Zr2SnB (zirconium tin boride) (P6_3/mmc) | r2SCAN+rVV10, from the Fermi surface | mean plasma frequency 3.96 eV
BaSn2As2 (barium tin arsenide) (R-3m), temperature: 600, doping: 20 | a constant relaxation time in r2SCAN with spin-orbit coupling | Seebeck coefficient at 600 K and an electron concentration of 10²⁰ cm⁻³ in the constant relaxation time approximation -142 uV/K | thermopower at 600 K for hole doping of 10²⁰ cm⁻³ within the constant scattering time approximation 141 uV/K
HgInSb (mercury indium antimonide) (P6_3/mmc) | r2SCAN+rVV10 | minimum plasma energy ħω_p over all directions 2.86 eV | plasma frequency maximized over polarization directions 4.17 eV | r.m.s. velocity on the Fermi surface 7.95 10⁵ m/s | product of bulk resistivity and electron mean free path 30.5 10⁻¹⁶ Ω m² | ρλ along the best axis 26.5 10⁻¹⁶ Ω m² | resistivity scaling figure of merit ρ_0 × λ (worst axis) 44.1 10⁻¹⁶ Ω m²
ordered Hg0.5Cd0.5S (Ibam), gap: HSE06, wavelength: 589, thickness: 500 | r2SCAN+rVV10 with independent particles and HSE06's gap | high-frequency dielectric constant ε_∞ in the independent-particle approximation 6.32
NaN (I-4m2) | r²SCAN | calculated E_gap 0.0 eV
NiAl3Ge (nickel aluminum germanide) (R-3m) | r²SCAN | calculated density 4.15 g/cm3 | energy relative to competing phases 291 meV atom⁻¹ | E_coh 3.90 eV per atom | DOS at the Fermi level 0.43 per eV per atom
CaMn2As2 (calcium manganese arsenide) (P-3m1), double counting: following, kelvin: 600 | PBEsol+DMFT at 600 K, paramagnetic | charge gap of the paramagnetic DMFT solution 1.2 eV | largest long-lived local moment along one axis in paramagnetic DMFT 4.6 μ_B | largest unscreened (instantaneous) local moment along one axis within DMFT 4.66 μ_B
NaZnP (sodium zinc phosphide) (P4/nmm) | r²SCAN | electron effective mass for density of states calculations 0.50 m₀ | electron effective mass in the lightest direction 0.19 m₀ | effective electron mass m_n* in the direction of largest mass 4.48 m₀ | splitting between the lowest and next conduction bands at the conduction band minimum 0.48 eV | valence-band DOS effective mass 2.06 m₀ | effective hole mass m_h* along the direction of smallest mass 0.32 m₀
IBr (iodine(I) bromide) (Cmcm) | r2SCAN+rVV10 | E_f -0.1 eV per atom [experimental value: IBr (Cmc21): formation enthalpy -10.5 kJ/mol (298 K)]
HfS3 (hafnium trisulphide) (P2_1/m) | a calculation of effective masses (r2SCAN on HSE06+D3's structure, without spin-orbit coupling) | effective hole mass m_h* along the direction of smallest mass 0.37 m₀ | largest principal effective mass of holes 3.25 m₀ | energy separation between the highest and second-highest valence bands at the VBM k-point 0.24 eV | minimum energy separation to the next conduction band for states near the CBM 0.68 eV | minimum splitting between the top two valence bands near the VBM 0.03 eV | magnitude of the exchange splitting of the conduction band edge 0.00 eV
LiBaAl3 intermetallic (I4mm) | GGA-PBEsol | volume per atom 23 Å³ per atom
BaNbO2N (P3_1) | r²SCAN | E_f -2.5 eV per atom